DFT results

| Compound | Symmetry | System | Functional | Remark | Result |
|---|---|---|---|---|---|
| SOCl2 | P21/c | at 2 GPa | r²SCAN+D3(BJ) | doubtful | orientationally averaged effective hole mass (harmonic average) 3.234 m_e |
| C22H12Te4 | P-1 | - | PBEsol+D3(BJ) | doubtful | orientationally averaged effective hole mass (harmonic average) 2.428 m_e |
| Al$_2$PAs | R3m | (10$\bar{1}$0) in-plane biaxial strain of -2.4%, no out-of-plane cell relaxation | GW (G0W0@r²SCAN) | - | theoretical minimum direct band gap 3.000 eV |
| C$_{26}$H$_{26}$Br$_2$N$_2$S$_3$ | P$\bar{1}$ | - | DSH | - | theoretical bandgap 2.06 eV |
| NaLi$_2$Rh$_3$Se$_6$ | R$\bar{3}$ | cell parameters taken from NaLi$_2$Rh$_3$S$_6$ | SCAN0 | - | theoretical bandgap 2.22 eV |
| MgTiGe₂O₇ | No. 5 | - | r2SCAN | doubtful | orientationally averaged effective hole mass (harmonic average) 1.575 m_e |
| Hg$_2$Cd$_3$S$_4$Te | R3m | - | PET-OMat-S (machine-learned potential) | - | E$_f$ -0.42 eV per atom |
| Nb$_2$Mo$_5$ | C2/m | - | MACE-MPA-0 (machine-learned potential) | - | lowest Γ-point phonon frequency excluding acoustic modes (imaginary reported as negative) 128.5 cm^-1 |